compound; space group; theory; result
monoclinic CaYb(CN2)I2; Cm; r2SCAN+rVV10 shifted to the HSE06 gap; "refractive index n (λ → ∞) 1.93; clamped-ion dielectric permittivity ε(∞) 3.73; n(589 nm) 2.00; birefringence Δn at long wavelengths 0.223; birefringence at 589 nm 0.248; Abbe value 15"
monoclinic PbHgCl4; C2/c; r2SCAN+rVV10 shifted to the HSE06 gap; "refractive index n (λ → ∞) 2.06; clamped-ion dielectric permittivity ε(∞) 4.23; n(589 nm) 2.13; birefringence Δn at long wavelengths 0.078; birefringence at 589 nm 0.088; Abbe value 19"
RbNa2Sn2Cl7; Imm2; r2SCAN+rVV10 shifted to the HSE06 gap; "refractive index n (λ → ∞) 2.01; clamped-ion dielectric permittivity ε(∞) 4.03; n(589 nm) 2.18; birefringence Δn at long wavelengths 0.100; birefringence at 589 nm 0.210; direct absorption onset at α = 1 μm⁻¹ 2.57 eV"
monoclinic C12H6CdF2N2O4; C2/c; r2SCAN+rVV10 shifted to the HSE06 gap; "refractive index n (λ → ∞) 1.76; clamped-ion dielectric permittivity ε(∞) 3.11; n(589 nm) 1.80; birefringence Δn at long wavelengths 0.314; birefringence at 589 nm 0.348; Abbe value 28"
monoclinic AgNiF6; P2_1/c; r2SCAN+U shifted to the HSE06 gap; "refractive index n (λ → ∞) 2.45; clamped-ion dielectric permittivity ε(∞) 5.98; n(589 nm) 3.71; birefringence Δn at long wavelengths 0.122; birefringence at 589 nm 0.416; direct absorption onset at α = 1 μm⁻¹ 2.11 eV"
orthorhombic K2PtTeSe; Imm2; r2SCAN+rVV10 shifted to the HSE06 gap; "refractive index n (λ → ∞) 2.48; clamped-ion dielectric permittivity ε(∞) 6.16; n(589 nm) 2.78; birefringence Δn at long wavelengths 0.773; birefringence at 589 nm 1.118; direct absorption onset at α = 1 μm⁻¹ 2.58 eV"
RaNp(PO4)2; C2/c; r2SCAN shifted to the HSE06 gap; "refractive index n (λ → ∞) 1.78; clamped-ion dielectric permittivity ε(∞) 3.15; n(589 nm) 1.80; birefringence Δn at long wavelengths 0.036; birefringence at 589 nm 0.040; Abbe value 51"
monoclinic Hg3Se2Br2; C2/m; r2SCAN+rVV10 shifted to the HSE06 gap; "refractive index n (λ → ∞) 2.47; clamped-ion dielectric permittivity ε(∞) 6.08; n(589 nm) 2.65; birefringence Δn at long wavelengths 0.011; birefringence at 589 nm 0.029; direct absorption onset at α = 1 μm⁻¹ 2.80 eV"
CH3NH3AsO2·H2O; P21; r2SCAN+rVV10 shifted to the HSE06 gap; "refractive index n (λ → ∞) 1.63; clamped-ion dielectric permittivity ε(∞) 2.65; n(589 nm) 1.65; birefringence Δn at long wavelengths 0.060; birefringence at 589 nm 0.067; Abbe value 41"
monoclinic YScSi2O7; C2; r2SCAN shifted to the HSE06 gap; "refractive index n (λ → ∞) 1.74; clamped-ion dielectric permittivity ε(∞) 3.02; n(589 nm) 1.76; birefringence Δn at long wavelengths 0.056; birefringence at 589 nm 0.059; Abbe value 59"
monoclinic Na2CuF4; P2_1/c; r2SCAN shifted to the HSE06 gap; "refractive index n (λ → ∞) 1.40; clamped-ion dielectric permittivity ε(∞) 1.97; n(589 nm) 1.41; birefringence Δn at long wavelengths 0.047; birefringence at 589 nm 0.051; Abbe value 74"
monoclinic Mn(NH3)2I2; C2/m; r2SCAN+U+rVV10 shifted to the HSE06 gap; "refractive index n (λ → ∞) 1.89; clamped-ion dielectric permittivity ε(∞) 3.56; n(589 nm) 1.94; birefringence Δn at long wavelengths 0.122; birefringence at 589 nm 0.138; Abbe value 24"